First-principles data

Q: What does SevenNet-l3i5 (machine-learned potential) give for tetragonal WMoO6 (P4/nmm) (ε_biax = -0.5% in the (001) plane)?
A: The volume per atom is 15 Å³ per atom.

Q: What does r2SCAN meta-GGA give for tetragonal zirconia (ZrO2) (P42/nmc) (remark: doubtful: it includes the strain energy of another functional's geometry)?
A: The E − E_fluorite is -26.95 meV/atom.

Task: estimate the PET-OMat-S (machine-learned potential) result for trigonal In4Al2P3Sb3 (P3m1).
Answer: shear modulus (VRH average) 26.61 GPa, VRH Young's modulus 67.69 GPa, elastic stiffness constant C11 87.97 GPa, elastic stiffness constant C12 31.43 GPa, elastic stiffness constant C13 26.50 GPa and elastic stiffness constant C33 100.9 GPa

Q: What does r2SCAN meta-GGA give for CsCd4P3 (R-3m)?
A: The elastic Debye temperature θD is 237.1 K.

Q: What does PBE+D3(BJ) give for AlP3N4 (Imm2)?
A: The volume per atom is 13 Å³ per atom.

Q: What does DFT (PBEsol) give for tetragonal Li4AsH (I41/a) (-1.5% [001] uniaxial strain) (remark: without LO-TO splitting)?
A: The highest-frequency Γ mode without LO–TO splitting is 936 cm^-1.

Q: What does DFT-LDA give for Na2AgBi3S6 (C2/m) (-1% biaxial strain in the (001) plane)?
A: The effective mass of electrons is 0.21 m₀.

Task: estimate the PBE+D3(BJ) result for SnSSe (P3m1).
Answer: a 3.752 Å, c lattice constant 11.86 Å, volumetric mass density 5.277 g/cc and ⟨dNN⟩ 2.656 Å

Q: What does PET-OMat-S (machine-learned potential) give for tetragonal Nb2ZrCN2 (I4/mmm) (remark: without LO-TO splitting)?
A: The highest-frequency Γ mode without LO–TO splitting is 645 cm^-1.

Task: estimate the HSE06@PBE result for an atomically thin sheet of germanium dibromide (GeBr2).
Answer: EA 3.7 eV

Q: What does DFT (PBE) give for VMo2Mn3C4 (Amm2)?
A: The ΔEf is 0.2 eV/atom.

Task: estimate the optB88-vdW result for trigonal hafnium ditelluride (HfTe2) (P-3m1).
Answer: volume per atom 31 Å³ per atom